AgSbS₁₆F₆ in No. 15 was studied in HSE06+D3(BJ), where its theoretical smallest direct gap equals 3.807 eV.